[rev-vdW-DF2] triclinic tantalum(IV) iodide (P-1): d_min(I-Ta) = 2.672 angstrom, closest Ta–Ta separation = 2.956 angstrom
[rev-vdW-DF2] orthorhombic Ta3I7 (Cmce): d_min(I-Ta) = 2.804 angstrom, closest Ta–Ta separation = 2.824 angstrom